La2Rh4GaGe3 in P-4m2 by r²SCAN => states at the Fermi level per eV per atom of its element (La 5d) 0.86, states at the Fermi level per eV per atom of its element (La 4f) 0.10, states at the Fermi level per eV per atom of its element (Rh 4d) 0.55, states at the Fermi level per eV per atom of its element (Ga 4s) 0.050, states at the Fermi level per eV per atom of its element (Ga 4p) 0.58, states at the Fermi level per eV per atom of its element (Ge 4s) 0.047
CsNiNpSe3 in P21/m, no. 11 by r2SCAN+rVV10 => states at the Fermi level 0.29 per eV per atom